According to hybrid DFT (HSE06), a P dopant on an O site in hafnon (HfSiO4) (remark: an unsure finite-size correction; the host's gap may be too narrow; not checked against measurements) has a charge-state transition level (7+/5+) referenced to the VBM of 1.42 eV and a charge-state transition level (7+/5+) under the CBM of 5.82 eV. At the RPBE on rescaled r2SCAN geometries level, S at an interstitial site in MoN (Pnma, #62) (S_N plus the kicked-out N atom, p_S2 = 1 bar, competing compounds not considered) (remark: not checked against measurements; the defect's cell may have distorted, which slightly raises its energy; the small cell strains the interstitial, raising its energy) shows a base-10 logarithm of the solid solubility of sulfur at 100 °C in atoms per matrix atom of -53.8, a base-10 logarithm of the solid solubility of sulfur at 400 °C in atoms per matrix atom of -32.2 and a base-10 logarithm of the solid solubility of sulfur at 800 °C in atoms per matrix atom of -22.1. According to r2SCAN+rVV10, vacancy-compensated La-doped Pca2₁ HfO2 (La on 6.25% of cation sites, vacancies on 1.56% of O sites) with the dopants filling adjacent cation planes normal to b in turn (supercell of Hf30La2O63, σij = 0 for all components) has a La effective coordination number of 6.8, an average bond length of La of 2.400 Å, a Hf effective coordination number of 6.6, an average bond length of Hf of 2.129 Å, an O effective coordination number of 3.3 and an average bond length of O of 2.134 Å. At the RPBE on r2SCAN geometries level, the recoil ejection of ZnCl from the surface of OH-terminated a-InGaZnO4, reconstructed, then dosed with HCl at 5.2 nm⁻² (outward normal recoil direction for the entire ZnCl unit, held by 1 Zn-O and 2 Zn-Cl bonds to the surface, Zn 1.47 Å below the uppermost atom, 1.16 nm² slab at 0 K) (remark: not checked against measurements; a learned potential made the glass) shows an unrelaxed binding energy of ZnCl (cost of removal as a neutral unit, all atoms fixed) of 4.83 eV. At the r2SCAN+rVV10 + spin-orbit coupling level, substitutional defect In_S in an unsupported 1T-HfS2 sheet one monolayer thick (remark: a shallow level, mostly set by the cell's size; depends on the cell's size; such values missed their lab check) shows a charge-state transition level (1+/0) referenced to the VBM of 1.36 eV, a charge-state transition level (1+/0) under the CBM of 0.21 eV and a position of the +1/0 defect transition level relative to E_vac of -5.28 eV. According to PBE0-D3(BJ)/SMD//B3LYP-D4 with no outer waters, the aqueous equilibrium [Hf(OH)4(H2O)2] + C5H2F6O2 ⇌ [Hf(C5HF6O2)(OH)3(H2O)] + 2 H2O (ligand, in any protonation state: hexafluoroacetylacetonate) (remark: not checked against measurements, and ωB97M-V/SMD's mean absolute error on binding constants is 9.3 log units) has a log10 equilibrium constant (25 °C) of 10.7. According to HSE06 on r2SCAN geometries, an In atom (bonded to 6 O at 2.12 to 2.30 Å) (the higher in coupling of 2 such) in amorphous In-Ga-Zn oxide (In:Ga:Zn = 2:1:3) (defect-free, quenched sample 3) (remark: such values missed their lab check, which had only other elements; a learned potential made the glass) has a ¹¹⁵In quadrupole coupling C_Q (eQV_zz/h) of 232 MHz. At the DFT-PBEsol level, the band of the O-H stretch of OH bonded to Ga (5 modes per cell) at the reacting site before the step O-H* + MoO2Cl2 → O-MoO2Cl* + HCl on GaAs(110) with all Ga on-top sites singly occupied by OH and all As on-top sites by H (1.4 nm² surface cell) (remark: not checked against measurements) shows a surface-normal component of the infrared intensity per cell of 49 km/mol. At the hybrid DFT (HSE06) level, C on O's site next to Sc on Hf's site in HfO2 (Pca21) (in its lowest form at each charge) (remark: not checked against measurements) shows a hydrostatic strain-induced shift in formation energy for charge state q = +3 at ΔV/V = -1.5%, with EF at the valence band maximum of 168 meV, a hydrostatic strain-induced shift in formation energy for charge state q = +3 at ΔV/V = +1.5%, with EF at the valence band maximum of -186 meV, a formation energy at -2% (001) biaxial strain relative to the unstrained crystal, charge state +3, Fermi level at the valence band maximum of 350 meV, a formation energy at +2% (001) biaxial strain relative to the unstrained crystal, charge state +3, Fermi level at the valence band maximum of -381 meV, a strain-induced shift in formation energy for charge state q = +3 with EF at the valence band maximum, uniaxial stress along [100], ε = -1% of 80 meV and a strain-induced shift in formation energy for charge state q = +3 with EF at the valence band maximum, uniaxial stress along [100], ε = +1% of -84 meV. According to rev-vdW-DF2, the band of the rock of AsH2 bonded to Si (one mode per cell) at the reacting site after the step AsH3(g) → AsH2* + H* (at neighbouring atoms of two dimers in one row (bare Si and bare Ge)) on bare Si(001)-2×1 (2.4 nm² surface cell) (remark: not checked against measurements; the product may have lower forms) has a surface-normal component of the infrared intensity per cell of 2.8 km/mol. According to rev-vdW-DF2, the band of the Ge-Cl stretch of Cl bonded to Ge (8 modes per cell) on Ge(100)-(2×1), with one Cl on each dimer atom (1.3 nm² cell) has an intensity-weighted harmonic frequency ΣI_iω_i/ΣI_i of 395 cm⁻¹. According to RPBE//rev-vdW-DF2, the decomposition of surface-bound CH3CH2OH to surface-bound CH2CH2OH and H on Rh(111) with 3.0 coadsorbed CH2CHCH2 per nm² (supercell area of 1.01 nm²) (remark: not checked against measurements) has a surface reaction energy ΔE, each adsorbate in its own cell of 0.73 eV. According to harmonic transition-state theory on rev-vdW-DF2, SiH3CH3* dissociation to CH3* and SiH3* on the Si-terminated NbSi2(10-12) surface at a precoverage of 5.2 I nm⁻² (supercell area of 1.53 nm²) (remark: this method missed its lab check on clean surfaces' barriers; the surface itself rearranges; the layer rearranges into a higher form than its reference, and a lower one may exist; a lower path, on which other bonds change too, may exist) has a base-10 logarithm of the reaction probability per incident gas molecule at 300 °C, if not blocked by the layer of -17.3. At the r2SCAN+rVV10 on rev-vdW-DF2 geometries level, an ordered monolayer of the phosphonic acid C6H7O3P (R-PO(OH)2 → RPO3H* + ½ H2, R = phenyl) on β-Mo2N, clean (001) surface (3.69 × 10¹⁴ molecules/cm², 2 per cell) (remark: this kind of calculation missed its lab check; r2SCAN+rVV10's magnetism here may be an artefact; such changes were mostly too negative; protons moved, so the layer isn't quite the equation's product) shows a Φ_coated − Φ_uncoated of -1.17 eV. At the RPBE//rev-vdW-DF2 level, adsorbed NH2 on the (100) surface of iridium (supercell area of 1.19 nm²) shows a mean reaction energy per adsorbate for forming the adlayer from NH3(g) and H2(g), at 0.8 nm⁻² of -0.54 eV, a mean reaction energy per adsorbate for forming the adlayer from NH3(g) and H2(g), at 3.4 nm⁻² of -0.48 eV, a mean reaction energy per adsorbate for forming the adlayer from NH3(g) and H2(g), at 5.0 nm⁻² of -0.38 eV, a mean reaction energy per adsorbate for forming the adlayer from NH3(g) and H2(g), at 6.7 nm⁻² of -0.31 eV, a mean reaction energy per adsorbate for forming the adlayer from NH3(g) and H2(g), at 7.6 nm⁻² of -0.17 eV and a mean reaction energy per adsorbate for forming the adlayer from NH3(g) and H2(g), at 8.4 nm⁻² of -0.06 eV. According to r2SCAN ΔSCF on r2SCAN+rVV10 geometries, an N atom (in C4H12N2Ti; bonded to 2 C and Ti) of the adsorbed product of the step Ti(NMe2)3* → Ti(NMe2)2* + NMe2* (earlier: Ti(NMe2)4 dissociates at its bond to NMe2) on bare (110)-oriented tungsten surface (adsorbed at an areal density of 0.88/nm²) (remark: not checked against measurements; the product may have lower forms) has an initial-state part of the N 1s shift (relative to N bonded to 2 C and Ti in gaseous Ti(NMe2)4, after adding the adsorbate-free surface's work function) of 1.59 eV. At the PW6B95-D3(BJ)//ωB97X-D3(BJ) level, the silylation channel of the gas-phase IrCl3 + SiH2Cl2 reaction leading to Ir(SiHCl2)Cl2 + HCl (remark: not checked against measurements; strong spin-orbit coupling is left out) shows a TS enthalpy at 298 K vs. separated reactants (triplet path, step 1 of 2) of -88.1 kJ/mol. At the HSE06 on r2SCAN geometries level, BAs (F-43m) with a substitutional sulfur concentration of 1.1×10²¹ cm⁻³ (3.12% of the arsenic sublattice) (periodic dopants in charge state q = 0, undoped lattice parameters from r2SCAN, w/o SOC) (remark: not checked against measurements) shows a Fermi energy measured from the bottom of the conduction band of 0.289 eV. According to hybrid DFT (HSE06), interstitial C near the SiO2/4H-SiC interfaces on both polar faces (model 3) (0.6 Å into the amorphous SiO2 from interface 2, the C face, (000-1), of 4H-SiC against SiO2, bonded to 1 C + 1 O at charge +2, bonded to 1 C + 1 H + 2 Si at charge -2, Fermi level at the VBM of 4H-SiC, against graphite) (remark: one site in one model; includes a wider rearrangement of the stack; the defect moves or rebonds away from this site; not checked against measurements) has an E_form(q = -1) of 5.68 eV. According to rev-vdW-DF2 on r2SCAN+rVV10 geometries, the reaction Sn-O + H2 → Sn-H + H-O of one molecule with one Sn-O bond in ZnSnO3 in the amorphous state (lowest value found among bonds of this type) (remark: barely checked against measurements; a learned potential made the glass; probably about 0.2 eV too low, to judge by coupled cluster on molecules; the search is unsure in glasses with a metal; reducing the cations instead may be far more favourable; the molecule may have easier ways to react; the attacked bond doesn't fully break; the energy may include a settling of the glass; a higher saddle may lie on the way) has a barrier height ΔE‡ relative to the infinitely separated molecule and glass of 1.04 eV. According to PBEsol ΔSCF on r2SCAN+rVV10 geometries, a surface Al atom (bonded to 5 O, and to O of the adsorbate; 1.9 Å below the adsorbate-free surface's top heavy atom) beside intact adsorbed Hf(OEt)4 on amorphous Al2O3 with 7.2 OH groups/nm² (adsorbed at an areal density of 0.45/nm²) (remark: its lab check passed, but had no case like this; one small patch, and a learned potential made the glass; the surface is metastable, as it has a lower form; a bond of the surface opens) has an aluminum 2p3/2 core-electron binding energy shift (ΔCEBE) from the same level in the substrate of 0.16 eV. At the DFT (r2SCAN) level, an O atom (bonded to 1 In, 1 Ga and 1 Zn; to 1 In, 2 Ga and 1 Zn without the defect; 2.73 Å from the defect) at an O vacancy holding two H (charge 0; as two H on metals; the missing O was bonded to 1 In, 1 Ga and 2 Zn; nearest metals Ga at 1.6 Å, Zn at 1.9 Å, In at 2.5 Å, Zn at 2.7 Å and Zn at 3.4 Å) in amorphous In-Ga-Zn oxide (In:Ga:Zn = 4:2:3) (remark: not checked against measurements; a learned potential made the glass; with the core hole its sign may differ) shows an initial-state O 1s core-level binding energy shift relative to the O average in the defect-free film of -0.49 eV and a ΔEB(O 1s, initial state) with respect to the same site in the defect-free cell of -0.50 eV. According to r2SCAN+rVV10, an unsupported 8-cation-layer Hf0.5Zr0.5O2 (100) slab cleaved from the tetragonal P42/nmc phase (cations ordered in alternating Hf and Zr planes, 1 H2O added to each face of the 37 Å² surface cell, Miller indices for a 3.6 × 3.6 × 5.2 Å cell) (remark: this method missed its lab check; the bare film is only metastable; it may have no barrier to the lower form; only metastable) has a binding energy per adsorbed H2O relative to the pristine film (negative for favorable binding) of -2.311 eV. According to r2SCAN+rVV10, the etch step *Al + *OH + HI(g) → *Al-I + H2O(g) (HI turning OH into H2O) on AlN(10-10), with one OH on each top Al and one H on each top N (0.93 nm² cell) (remark: the surface is metastable, as it has a lower form) has a zero-point contribution to ΔE_rxn from separated reactants to separated products of 0.06 eV.